{"formula": "InMn7N2", "sg": "Fm-3m", "xc": "DFT-r2SCAN", "bulk elastic modulus [GPa]": 122}
{"formula": "CuGaSe4Sn", "sg": "I-4", "xc": "DFT-HSE06", "calculated Eg [eV]": 1.55, "experimental value": "CuGaSe4Sn (tetragonal): band gap 1.42 eV"}
{"formula": "BaTi5O11", "sg": "P21/c", "xc": "DFT-r2SCAN", "formation energy of a surface O vacancy [eV]": 3.89}
{"formula": "Ag2CdS2Se2Sn", "sg": "C2", "case": "nickel interstitial", "xc": "the study of a defect (r2SCAN+rVV10, against HSE06's band edges)", "defect formation energy E_f (EF at midgap, most favorable chemical potentials) [eV]": 1.93, "formation energy of the interstitial with the Fermi level at midgap, referenced to the pure element [eV]": 0.90}
{"formula": "Se3Sr", "sg": "P-421m", "xc": "DFT-HSE06", "calculated Eg [eV]": 1.98}
{"formula": "Br23ClH32N8Te4", "sg": "P4mm", "xc": "HSE06+D3", "magnetization M [μ_B/atom]": 0.00}
{"formula": "AgSe3SrY(011) surface", "sg": "Cmcm", "xc": "DFT-r2SCAN", "valence band maximum below the vacuum level [eV]": 5.20}
{"formula": "Bi10Ca2O17", "sg": "P1", "xc": "DD-r2SCANH with spin-orbit coupling", "calculated Eg [eV]": 3.79}
{"formula": "Ca7RhSc16Se32", "sg": "P-1", "xc": "HSEsol", "formation energy per atom [eV per atom]": -1.95}
{"formula": "Ni2Co3O8", "sg": "Imm2", "case": "(001) surface", "xc": "DFT-r2SCAN", "remark": "may be polar", "E_surf [J/m^2]": 1.00}
{"formula": "Ga3Ta2Zr3", "sg": "P63/mcm", "xc": "r2SCAN+rVV10", "bulk elastic modulus [GPa]": 148}
{"formula": "Pd4Th3(41-50) surface", "sg": "R-3", "xc": "r2SCAN+rVV10", "work function φ [eV]": 3.31}
{"formula": "Al4Rh3", "sg": "R-3m", "xc": "DFT-r2SCAN", "shear modulus μ [GPa]": 74, "elastic modulus [GPa]": 194}
{"formula": "B4MnW3(110) surface", "sg": "Pmm2", "xc": "DFT-r2SCAN", "E_surf [J/m^2]": 2.63}
{"formula": "As4Ga4HgS", "sg": "Cm", "xc": "DFT-HSE06", "calculated minimum vertical gap between the valence and conduction bands [eV]": 1.19}
{"formula": "Ge7Hf24O64Si", "sg": "P-42m", "xc": "DFT-r2SCAN", "atomic volume [Å³/atom]": 10.8}
{"formula": "NbO6TiY", "sg": "P21/c", "xc": "DFT-HSE06", "calculated Eg [eV]": 4.95}
{"formula": "Ni2SSe2Ta(10-1) surface", "sg": "P21/m", "case": "NM calculation", "xc": "r2SCAN+rVV10", "E_surf [J/m^2]": 0.20}
{"formula": "N2STe2Y4", "sg": "C2/m", "xc": "derived from HSE06, and from the study of doping limits (r2SCAN+rVV10, against HSE06's band edges)", "Fermi energy range ΔEF between the two doping limits [eV]": 2.04}
{"formula": "As4Si2Sr3", "sg": "C2/c", "xc": "r2SCAN+rVV10", "formation energy per atom [eV per atom]": -1.01}
{"formula": "Mg9Ni4Sm11", "sg": "Cmmm", "xc": "DFT-r2SCAN", "bulk elastic modulus [GPa]": 48}
{"formula": "Ge5Ni3Sc2", "sg": "Cmc21", "xc": "DFT-r2SCAN", "average formation energy E_f for a vacancy set [eV]": 0.00}
{"formula": "C2CoLu", "sg": "Amm2", "xc": "DFT-r2SCAN", "atomic volume [Å³/atom]": 11.3}
{"formula": "CoTcZr2(111) surface", "sg": "Fm-3m", "xc": "DFT-r2SCAN", "work function φ [eV]": 3.45}
{"formula": "Rh6In3Sn2B2", "sg": "P-62m", "xc": "DFT-r2SCAN", "calculated Eg [eV]": 0.00}
{"formula": "CaZn3O4", "sg": "Cm", "case": "(11-1) surface", "xc": "DFT-r2SCAN", "E_surf [J/m^2]": 0.85}
{"formula": "HfIn2S3", "sg": "P21/m", "xc": "DFT-HSE06", "calculated minimum vertical gap between the valence and conduction bands [eV]": 0.98, "calculated Eg (with SOC) [eV]": 0.55, "mass per unit volume [g/cm3]": 5.34, "ΔE vs. competing phases [meV atom⁻¹]": 43}
{"formula": "Cd8Ga7P8S8Sc", "sg": "P1", "xc": "r2SCANh", "magnetization M [μ_B/atom]": 0.00}
{"formula": "CuKSc2Se4", "sg": "Cmcm", "xc": "r2SCAN+rVV10", "shear modulus μ [GPa]": 32, "elastic modulus [GPa]": 80}
{"formula": "Hf4O32ScSr23(110) surface", "sg": "Cmmm", "xc": "DFT-r2SCAN", "E_surf [J/m^2]": 0.54}
{"formula": "Ca16Ge15N32Ti", "sg": "I-4", "xc": "r2SCANh", "formation energy per atom [eV per atom]": -0.84}
{"formula": "C4F12P2(10-2) surface", "sg": "P21/c", "case": "alternative termination", "xc": "r2SCAN+rVV10", "E_surf [J/m^2]": 0.11}